Computed values

At the PET-MAD-S 1.6 (machine-learned potential) level, SrAl2Si2 (space group P-3m1, #164) (+3% (0001) biaxial strain) shows a volume of 23.6 Å³ per atom.
At the PBEsol level, RuCoSi2 (space group P4/mmm, #123) (external pressure of 3 GPa) shows a volume of 11.3 Å³ per atom.